[PBE] purple plague (gold dialuminide) (space group #225), (110) slab, 10.7 Å slab: mean NN distance = 2.611 angstrom, slab thickness between the outermost nuclei = 8.602 angstrom, minimum atomic pair distance r_min = 2.595 angstrom
[LDA] NiCo4Si10 (space group #12): D(E) averaged from about 0.4 eV below to about 0.4 eV above E_F = 0.287 states/eV per atom
[PBE+D3(BJ)] Hg3S2Te (space group #156), (11-20) slab, 8.5 Å slab (remark: doubtful: it includes the strain energy of another functional's geometry): surface energy γ = 0.3 J m-2
[PBEsol] Al2Ga3P2As3 (space group #8), neutral As-site vacancy (V_As) (next to 4 Ga), supercell of 30 atoms: average outward displacement of the defect's nearest neighbors = -0.311 angstrom, greatest distance moved by any host atom = 0.541 angstrom